Calculated properties

crystal  symmetry  case  method  remark  result
AlMn2WB4  Pmmm  -  BEEF-vdW  -  DOS within ~0.2 eV of EF 0.388 states/eV per atom; spin polarization around the Fermi energy 3.80 %; largest atomic spin magnetic moment 1.464 μ_B
AlNiFe2C  P4/mmm  -  HSE06  -  DOS within ~0.2 eV of EF 0.306 states/eV per atom; spin polarization around the Fermi energy -52.76 %; largest atomic spin magnetic moment 2.648 μ_B
Sc2AsTe  P6_3/mmc  -  PBEsol+SOC  -  DOS within ~0.2 eV of EF 0.524 states/eV per atom
Zn3V  P6_3/mmc  on the lattice of VAu3  PBEsol  -  DOS within ~0.2 eV of EF 1.000 states/eV per atom; largest atomic spin magnetic moment 1.924 μ_B
Cu3AgMo2Nb2  P4mm  +1.6% biaxial strain in the (001) plane  AM05  -  DOS within ~0.2 eV of EF 0.778 states/eV per atom
Ni3Ge  P6_3/mmc  -  HSE06  -  DOS within ~0.2 eV of EF 0.308 states/eV per atom
ZnCd2Te3  Immm  -  LDA  -  DOS within ~0.2 eV of EF 0.511 states/eV per atom
B2 iron monosilicide  -  -  MS2  -  DOS within ~0.2 eV of EF 0.085 states/eV per atom
Mo4FeSc  C2/m  -  PBEsol  -  DOS within ~0.2 eV of EF 0.981 states/eV per atom; spin polarization around the Fermi energy 19.15 %; largest atomic spin magnetic moment 1.858 μ_B
BiInPd3Ni  P3m1  on the lattice of NiCu3InBi  r²SCAN  -  DOS within ~0.2 eV of EF 0.392 states/eV per atom
TlIn4Sc5  P4/mmm  -  optB88-vdW  -  DOS within ~0.2 eV of EF 0.960 states/eV per atom
W5Al2  R-3m  -  HISS  -  DOS within ~0.2 eV of EF 0.432 states/eV per atom
In7Te  Fm-3m  +0.8% uniaxial strain along [111]  PBEsol  doubtful: the k-mesh, or the interpolation on it, may be too coarse  DOS within ~0.2 eV of EF 0.381 states/eV per atom; strain-induced change in total energy 0.351 meV/atom; uniaxial tensile stress (negative in compression) 0.512 GPa
AlCo2Si2  P-3m1  -1% biaxial strain in the (0001) plane  PBEsol  -  DOS within ~0.2 eV of EF 0.281 states/eV per atom; strain-induced change in total energy 2.930 meV/atom; half-trace of the in-plane stress tensor (compression negative) -3.901 GPa
ZrGe  Pnma  -2.25% biaxial strain in the (001) plane, other dimensions held  r²SCAN  -  DOS within ~0.2 eV of EF 0.201 states/eV per atom; strain-induced change in total energy 20.07 meV/atom; half-trace of the in-plane stress tensor (compression negative) -7.928 GPa
SnGaTi4  P-6m2  -  HSE06  -  DOS within ~0.2 eV of EF 0.517 states/eV per atom
AuGe4  Ccce  -  PBEsol  -  DOS within ~0.2 eV of EF 0.381 states/eV per atom
Ru2MoZr3Si3  Amm2  -1.5% uniaxial strain along [001], other dimensions held  SCAN  doubtful: the average over energy may be far from the value at the Fermi level itself, and can even change the other way  DOS within ~0.2 eV of EF 0.319 states/eV per atom
IrSnSSe3  Pm  -  BEEF-vdW  -  DOS within ~0.2 eV of EF 0.526 states/eV per atom
Ag3HgSe2  R32  -  PBEsol  -  DOS within ~0.2 eV of EF 0.156 states/eV per atom
ZnAgY4  P4/mmm  -  OFR2  -  DOS within ~0.2 eV of EF 1.403 states/eV per atom
BiZr  P2_13  -  PBEsol  -  DOS within ~0.2 eV of EF 0.484 states/eV per atom; Voigt–Reuss–Hill shear modulus 52.15 GPa; Hill Young's modulus EH 133.6 GPa; elastic stiffness c11 193.4 GPa; elastic stiffness c12 55.57 GPa; elastic stiffness c44 43.23 GPa
Sn2AlGaBa3  Imm2  -  vdW-DF-cx  -  DOS within ~0.2 eV of EF 0.366 states/eV per atom
Sn3Ge7  I-4m2  -  LDA  -  DOS within ~0.2 eV of EF 0.106 states/eV per atom